Simulation summary

Within r²SCAN+U, CrNpF$_6$ [R$\bar{3}$] is found to have a sizes of spin moments (with spin-orbit coupling, Cr) of 2.48 μB, a sizes of spin moments (with spin-orbit coupling, Np) of 3.28 μB and a net spin moment (with spin-orbit coupling) of 6.88 μB per formula unit.
Within r²SCAN+rVV10, Ca(OH)$_2$ (slaked lime) [P$\bar{3}$m1] is found to have a distance to the next valence band of 0.00 eV.
Within r²SCAN+rVV10, h-ditungsten trinitride is found to have a mean interband ε2 from 800 to 2500 nm of 3.6.
Within r²SCAN+rVV10, IrPdBi6 [R-3] is found to have a reflectance (450 nm) of 65 %, a reflectance (550 nm) of 70 %, a reflectance (633 nm) of 72 % and a reflectance (650 nm) of 73 %.
LiTl$_2$InCl$_6$ [Fm$\bar{3}$m] was studied in r²SCAN+rVV10 shifted to the HSE06 gap, where its refractive index at long wavelengths equals 1.94, its electronic permittivity equals 3.75, its refractive index at 589 nm equals 1.98, its Abbe number equals 30, its onset of direct absorption at 1 per μm equals 5.07 eV and its theoretical onset above band gap equals 0.71 eV.
ZrTi$_2$Sb$_3$ [Pmc2$_1$] was studied in r²SCAN, where its states at the Fermi level equals 0.39 per eV per atom.
Within r²SCAN+rVV10, Cs$_2$Cu$_2$PdBr$_6$ [C2/m] is found to have an electron mass (along b) of 1.0 m_e and an electron mass (along c) of 3.2 m_e.
BaCoPuO$_5$ [C2/c] was studied in r²SCAN+U, where its formation energy equals -2.5 eV/atom.